{"compound": "Sn4CdBa3O12", "space_group": "Pmm2, orthorhombic", "method": "HSE06@PBE", "theoretical band gap [eV]": 2.51}
{"compound": "zincblende Si0.5Ge0.5", "method": "HSE06", "theoretical band gap [eV]": 1.18, "measured": "Si0.5Ge0.5 (alloy, amorphous): optical gap = 1.43 eV (film, hydrogenated a-Si,Ge:H, about 50 at.% Ge, magnetron sputtered, Tauc plot)"}